Computed values

| formula | space group | case | method | remark | result |
|---|---|---|---|---|---|
| titanium(III) nitride | Fm-3m | ordered alloy with Si on 1 of 8 Ti sites, neutral Ti7SiN8 cell of symmetry Fm-3m | RPBE | - | average lattice constant a (per host unit cell) 4.246 Å |
| hafnon (hafnium(IV) silicate) | - | fluorine-for-oxygen substitution adjacent to a missing oxygen atom (FO–VO), charge 0, spin 1/2, about Cs symmetry, nucleus: Si with 2 O at 1.69 Å, with the most spin | HSE06 | this charge is never the stable one; the isotropic part lacks core polarization | ²⁹Si principal hyperfine coupling constant (smallest in magnitude) 38.0 MHz; ²⁹Si A-tensor principal component of second-largest magnitude 42.8 MHz; largest-magnitude principal value of the ²⁹Si hyperfine tensor -135 MHz |
| rutile SnO2 | P42/mnm | Co migration by the interstitial mechanism, path: the lowest for long-range travel along one line, charge +3 | PBEsol | a change of spin could lower the barrier; the supercell may bias an open shell's anisotropy; not checked against measurements | minimum eigenvalue of ΔP_ij = P_ij(saddle) − ⟨P_ij(ground state)⟩, averaged over orientations, P being the elastic dipole tensor (positive for expansion) 4.6 eV; intermediate principal value of the saddle-point elastic dipole tensor relative to the orientation-averaged ground state (positive = expansive) 4.8 eV; max. principal value of the migration dipole tensor, transition state minus orientational average of the ground state (> 0 for expansion) 4.8 eV |
| CH2OH(ads) → CH2(ads) + OH(ads) on η2-phase CuAl(001), Al/Cu-terminated, Miller indices referred to axes b < c < a | - | - | harmonic transition-state theory on RPBE//rev-vdW-DF2 | - | log₁₀ of the forward rate constant k_f (s⁻¹) at 200 °C 8.1; log₁₀ of the forward rate constant k_f (s⁻¹) at 300 °C 9.2; log₁₀ of the forward rate constant k_f (s⁻¹) at 400 °C 10.0; log10(k_rev/s⁻¹) at 300 °C, per site at unit coverages -1.5 |
| HfF4(100) with one added HfF4 unit | - | reaction Hf* + 4 F* + Ga(NMe2)3(g) → HfF3(NMe2)(g) + GaF(NMe2)2(g) at the added Hf atom (originally bonded to 6 F), surface unit cell of 1.52 nm² | HSE06-D3(BJ)//r2SCAN+rVV10 | r2SCAN+rVV10 missed its lab check on which materials etch | overall energy of reaction per atom etched 2.05 eV |
| aluminium nitride | P63mc | recoiling Al atom, 192-atom wurtzite supercell at 0 K, primary knock-on atom bound to 4 N, impulse approx. 3° from [0001] and 3° from aiming at a bonded neighbour, launch line offset 0.1 Å from the N atom 1.9 Å ahead | r2SCAN molecular dynamics | - | greatest distance of the primary recoil atom from its original site for an initial kinetic energy of 11.9 eV 0.78 Å; greatest distance of the primary recoil atom from its original site for an initial kinetic energy of 14.3 eV 0.84 Å; greatest distance of the primary recoil atom from its original site for an initial kinetic energy of 17.2 eV 0.90 Å; greatest distance of the primary recoil atom from its original site for an initial kinetic energy of 20.6 eV 1.08 Å; greatest distance of the primary recoil atom from its original site for an initial kinetic energy of 24.8 eV 1.16 Å; greatest distance of the primary recoil atom from its original site for an initial kinetic energy of 29.7 eV 1.22 Å |
| monoclinic HfO2 | P21/c | Al on Hf's site next to Nb on Hf's site, charge -1, spin 1/2, about C1 symmetry, nucleus: Al with 6 O at 1.85 to 2.11 Å, part of the defect, 3.77 Å from the atom with the most spin | r2SCAN on HSE06 geometries | the isotropic part lacks core polarization | a_iso(²⁷Al) 3.08 MHz; ²⁷Al anisotropic hyperfine constant b (A∥ = a + 2b) 0.48 MHz |
| Ca-doped InP (F-43m, 6.1×10²⁰ cm⁻³, 3.12% of In sites substituted) | - | periodic impurity array (q = 0), undoped r2SCAN+rVV10 latt. params., w/o SOC | HSE06 on r2SCAN geometries | this method missed its lab check | shift of the absorption edge to higher energy 0.360 eV; m*_h,opt 0.574 m_0; ħω_p 1.21 eV |
| In on P's site near the interface of Al2O3 on In-terminated InP(001) | - | 7.8 Å into the InP from interface 2, the lower cation-terminated (001) face of InP against Al2O3, at a site bonded to 4 In, Fermi level at the VBM of InP, against tetragonal In and black P | HISS | one site in one model; includes a wider rearrangement of the stack; its depth differs with its charge; a hybrid's energy for a metal is a doubtful reference; not checked against measurements | formation energy of the defect with charge q = +4 1.42 eV |
| the aqueous oxidation of the Si-H bond of Si(OH)3-H by H2O2 with NH3 | - | 3 further explicit waters, etchant at 1 mol/L, its parts already together, multistep oxidation | r2SCAN-D4/SMD//B3LYP-D4 | this method missed its lab check | Gibbs free energy barrier at 25 °C (largest rise from the reactants or any preceding minimum) 39.8 kJ/mol; log10 of the reaction rate per bond in 1/s from the Eyring equation at 25 °C with the preassociated etchant complex at 1 M 5.8 |
| amorphous SiO2 surface with 1.4 free OH/nm² | - | etch step (*O)2Si(OH)2 + H2O(g) → (*O)Si(OH)3 + *OH (H2O breaking the Si-O back bond, with a neighbouring group of the surface as the proton's relay; once the site has reacted with 1 H2O), initial d(Si-O) = 1.61, 1.63, 1.63, 1.64 Å at the reacting Si, 1.63 Å bond broken, cell area 1.45 nm² | r2SCAN+rVV10 | one patch of a glass that a learned potential made; one site of one small amorphous model; the surface is metastable, as it has a lower form | vacuum-aligned HOMO level of the starting slab -7.82 eV; slab LUMO energy vs. vacuum before the reaction step -1.82 eV |
| Ge(OH)3-GeH3 as a germanium cluster model, Ge-Ge bond oxidized by CH3CO3H(aq) with HF(aq) | - | 3 additional explicit water molecules, 1 M preassociated etchant, stepwise oxidation | ωB97M-V/SMD//B3LYP-D4 | this method missed its lab check | ΔE_el(separated reactants → reactant complex) -47.2 kJ/mol; TS1 electronic energy relative to the free reactants (Ge-F bond forms) -14.8 kJ/mol; electronic energy of INT1 (adduct) relative to the isolated reactants -61.1 kJ/mol; electronic energy of the transition state involving 3 hydrogen transfers (TS2) referenced to the infinitely separated reactants 6.6 kJ/mol; electronic energy of the second intermediate (adduct) relative to the isolated reactants -10.4 kJ/mol; ΔE_el(TS3, Ge–O formation) vs. separated reactants 1.7 kJ/mol |
| bilayer of BiTeBr (Te-Bi-Br from the bottom) on BiTeBr (Br-Bi-Te from the bottom) in AcB BcA stacking | - | bottom-up stacking notation, uppercase anions | LDA | not checked against measurements | energy relative to AcB CaB stacking 121.84 meV per unit cell; vertical distance between the nearest atomic planes of adjacent layers 3.877 Å |
| C | Fd-3m | N on C's site next to a vacancy of C, charge -1, C3v symmetry | HSE06 at r2SCAN's lattice | - | average distance between the defect N atom and 3 neighboring C atoms 1.469 Å |
| H2O2(ad) → 2 OH(ad) on Mo(110) (CO precoverage: 12.5 nm⁻²) | - | 1.12 nm² surface supercell | harmonic transition-state theory on optB88-vdW//rev-vdW-DF2 | the same calculation in rev-vdW-DF2 missed its lab check on clean surfaces' barriers; any barrier to entering the layer is left out; no saddle was found on the path | log10 of the reactive sticking coefficient at 300 °C, neglecting site blocking by the layer -0.9 |
| decomposition of adsorbed cyclic CCH2CHCHCHCHCH2CH into adsorbed cyclic CCCH2CHCHCHCHCH2 plus adsorbed H on θ-CuAl2(101) with Al/Cu termination | - | - | harmonic transition-state theory on optB88-vdW//rev-vdW-DF2 | the same calculation in rev-vdW-DF2 missed its lab check on barriers | log10(k_rev/s⁻¹) at 300 °C, per site at unit coverages 5.2 |